Computed values

At the the study of doping limits (r2SCAN, against HSE06's band edges) level, Pb4Zr3TiO12 (PZT 75/25) (Pm) shows a depth of the n-type pinning level below the bottom of the conduction band of 1.14 eV. At the the study of doping limits (r2SCAN+rVV10, against HSE06's band edges) level, AgIn5Te8 (silver indium telluride) (P-42m) shows a depth of the n-type pinning level below the bottom of the conduction band of 0.179 eV and a p-type Fermi-level pinning energy above the valence-band maximum of 0.35 eV. According to the study of doping limits (r2SCAN, against HSE06's band edges), Cu2SiS3 (Cmc2_1) has a depth of the n-type pinning level below the bottom of the conduction band of 1.14 eV and a p-type Fermi-level pinning energy above the valence-band maximum of -0.44 eV. According to the study of doping limits (r2SCAN+rVV10, against HSE06's band edges), Ga5As3Te3 (Pmm2) has a depth of the n-type pinning level below the bottom of the conduction band of 0.15 eV and a p-type Fermi-level pinning energy above the valence-band maximum of -0.79 eV. At the the study of doping limits (r2SCAN+rVV10, against HSE06's band edges) level, CuMgInTe3 (Cm) shows a depth of the n-type pinning level below the bottom of the conduction band of 0.51 eV, a p-type Fermi-level pinning energy above the valence-band maximum of 0.24 eV and a lower of the n-type and p-type doping limits of 0.24 eV. At the the study of doping limits (r2SCAN+rVV10, against HSE06's band edges) level, Nd2PdTe3 (Pnma) shows a depth of the n-type pinning level below the bottom of the conduction band of -0.41 eV, a p-type Fermi-level pinning energy above the valence-band maximum of -0.84 eV and a lower of the n-type and p-type doping limits of -0.84 eV. According to the study of doping limits (r2SCAN+rVV10, against HSE06's band edges), defect chalcopyrite ZnGa2Te4 (I-4) has a depth of the n-type pinning level below the bottom of the conduction band of 0.56 eV, a p-type Fermi-level pinning energy above the valence-band maximum of 0.33 eV and a lower of the n-type and p-type doping limits of 0.33 eV. According to the study of doping limits (r2SCAN+rVV10, against HSE06's band edges), RbAuSnSe3 (rubidium gold tin selenide) (P4cc) has a depth of the n-type pinning level below the bottom of the conduction band of 0.40 eV and a p-type Fermi-level pinning energy above the valence-band maximum of 0.45 eV. At the the study of doping limits (r2SCAN, against HSE06's band edges) level, CuZnGaTe3 (copper zinc gallium telluride) (Cm) shows a depth of the n-type pinning level below the bottom of the conduction band of 0.52 eV and a p-type Fermi-level pinning energy above the valence-band maximum of -0.14 eV. At the the study of doping limits (r2SCAN, against HSE06's band edges) level, BaLaCuTe3 (Cmcm) shows a depth of the n-type pinning level below the bottom of the conduction band of 0.32 eV and a p-type Fermi-level pinning energy above the valence-band maximum of 0.14 eV. According to the study of doping limits (r2SCAN+rVV10, against HSE06's band edges), In2CdGeAs4 (I-42m) has a depth of the n-type pinning level below the bottom of the conduction band of -0.29 eV and a p-type Fermi-level pinning energy above the valence-band maximum of 0.13 eV. According to the study of doping limits (r2SCAN+rVV10, against HSE06's band edges), Ag2MgSnSe4 (silver magnesium tin selenide) (I-42m) has a depth of the n-type pinning level below the bottom of the conduction band of 0.218 eV and a p-type Fermi-level pinning energy above the valence-band maximum of 0.21 eV.